We ran r2SCAN on ZrTi3TaN5 (I4mm) and found that its DOS within ~0.2 eV of E_F is 0.390 states/eV per atom.

We ran PBE+D3(BJ) on TaZrS4 (P2/m) (in the TaPtS4 lattice) and found that its DOS within ~0.2 eV of E_F is 0.373 states/eV per atom.

When ZrIr4Ga (F-43m) is calculated with PBE, the DOS within ~0.2 eV of E_F is 0.943 states/eV per atom.

We ran PBE on CaEuAl8 (Cmmm) (in the SrEuAl8 lattice) (remark: doubtful) and found that its DOS within ~0.2 eV of E_F is 0.343 states/eV per atom and its spin polarisation near the Fermi level is 20.47 %.

We ran LDA (VWN) on TaMoW2 (Pmmm) (on the lattice of TaNbW2) and found that its DOS within ~0.2 eV of E_F is 0.424 states/eV per atom and its average band velocity magnitude at E_F is 7.330 10⁵ m/s.

When WC-type molybdenum phosphide (-2.25% (0001) biaxial strain) is calculated with rSCAN, the DOS within ~0.2 eV of E_F is 0.341 states/eV per atom, the average band velocity magnitude at E_F is 6.863 10⁵ m/s, the E(ε) − E(0) is 18.14 meV/atom and the average of the two in-plane principal stresses (tension taken as positive) is -9.304 GPa.

When AuNiPdSn (P3m1) (-1.2% (11-20) biaxial strain) is calculated with PBEsol, the DOS within ~0.2 eV of E_F is 0.505 states/eV per atom, the average band velocity magnitude at E_F is 4.792 10⁵ m/s, the E(ε) − E(0) is 1.472 meV/atom and the average of the two in-plane principal stresses (tension taken as positive) is -1.150 GPa.

When CoAg (Pm-3m) is calculated with PBE, the DOS within ~0.2 eV of E_F is 1.270 states/eV per atom, the average band velocity magnitude at E_F is 2.683 10⁵ m/s, the spin polarisation near the Fermi level is -77.78 %, the largest on-site spin moment is 1.761 μ_B and the ΔE (vs. Cmmm phase) is 67.10 meV/atom.

When RuPt (P-6m2) (+3% biaxial strain in the (11-20) plane, other dimensions held) is calculated with WC, the DOS within ~0.2 eV of E_F is 1.566 states/eV per atom and the average band velocity magnitude at E_F is 3.301 10⁵ m/s.

When VSnS2Se2 (P3m1) (+2% biaxial (0001) strain at constant perpendicular cell length) is calculated with LDA, the DOS within ~0.2 eV of E_F is 0.488 states/eV per atom, the spin polarisation near the Fermi level is 81.78 % and the largest on-site spin moment is 1.462 μ_B.

We ran PW91 on C15 ZrCo2 (Fd-3m) (spins ferromagnetic) and found that its DOS within ~0.2 eV of E_F is 1.300 states/eV per atom, its largest on-site spin moment is 0.000 μ_B and its spin polarisation near the Fermi level is -20.02 %.

When CdAl (R-3m) is calculated with LDA, the DOS within ~0.2 eV of E_F is 0.352 states/eV per atom, the G_VRH is 16.03 GPa, the Young's modulus E in the Hill approximation is 44.75 GPa, the ΔE (vs. Fd-3m phase) is -103.9 meV/atom, the polycrystalline Poisson's ratio ν (Hill average) is 0.396 and the isotropic aggregate V_P is 3.865 km s⁻¹.

We ran vdW-DF-cx on hexagonal perovskite barium vanadium sulfide and found that its DOS within ~0.2 eV of E_F is 0.677 states/eV per atom, its spin polarisation near the Fermi level is 81.93 % and its largest on-site spin moment is 0.781 μ_B.

When Pt2PdTiSi4 (Pm) is calculated with revPBE, the DOS within ~0.2 eV of E_F is 0.587 states/eV per atom.

When TiWN2 (R-3m) is calculated with LDA, the DOS within ~0.2 eV of E_F is 0.537 states/eV per atom and the average band velocity magnitude at E_F is 6.007 10⁵ m/s.

We ran LDA (VWN) on gallium arsenide (P4/mmm) (remark: doubtful) and found that its DOS within ~0.2 eV of E_F is 0.514 states/eV per atom and its average band velocity magnitude at E_F is 9.006 10⁵ m/s.